Simulation summary

Compound & System & Functional & Remark & Result \\
\hline
alpha-aluminum oxide & oxygen-oxygen pair ($\mathrm{O_{i}}$–$\mathrm{O_{i}}$), charge +2, spin 1, about C1 symmetry, nucleus: O with 1 O at 1.38 Å and 2 Al at 1.84 to 1.85 Å, part of the defect, 2.07 Å from the atom with the most spin & DD-PBE0 on HSE06 geometries & - & ¹⁷O isotropic hyperfine coupling constant -38.7 MHz; ¹⁷O anisotropic hfi parameter (A∥ − a)/2 -17.4 MHz; oxygen-17 quadrupole coupling constant (QCC) -16.2 MHz; integrated spin magnetization in the atom's Voronoi volume 0.189 electrons \\
W/Cu(111) (single adatom) & unreacted on the surface & PBEsol & the same calculation in r2SCAN+rVV10 missed its lab check & atomic binding energy to the surface, referenced to the atom in vacuum (positive if bound) 3.57 eV \\